Calculated properties

scalar-relativistic PBE0 predicts that a two-atom system of uncharged He and Ge in free space (most stable electronic state found, E = 0 for the dissociated atoms) (remark: not checked against measurements) has an energy relative to the separated atoms at R = 0.07 Å of 7812.1 eV, an energy relative to the separated atoms at R = 0.1 Å of 4582.5 eV, an energy relative to the separated atoms at R = 0.125 Å of 3201.2 eV, an energy relative to the separated atoms at R = 0.15 Å of 2336.0 eV, an energy relative to the separated atoms at R = 0.2 Å of 1340.0 eV and an energy relative to the separated atoms at R = 0.25 Å of 823.9 eV. scalar-relativistic LDA gives a two-atom system of uncharged Zn and Pt in free space (most stable electronic state found, E = 0 for the dissociated atoms) (remark: not checked against measurements; lacks spin-orbit coupling, which matters here) an energy relative to the separated atoms at R = 1.6 Å of 7.471 eV, an energy relative to the separated atoms at R = 1.8 Å of 0.576 eV, an energy relative to the separated atoms at R = 2 Å of -1.868 eV and an energy relative to the separated atoms at R = 2.2 Å of -2.421 eV.